DFT results

[transition-state theory on r²SCAN+rVV10] pristine TiN(100), reaction [C4H4N]* + MoO2Cl2 → Cl* + [C4H4N]MoO2Cl* at a full inhibitor layer of pyrrole (bound by pyrrole → C4H4N* + ½ H2; 3.9 per nm²), less one molecule per cell,, at a gas pressure of 10 Pa, in a 1.78 nm² simulation cell (remark: not checked against measurements; from a constrained structure, not a true saddle; no saddle was found; with estimated vibrations): lg(r_f / s⁻¹) per site, reverse reaction excluded, T = 400 °C = 4.2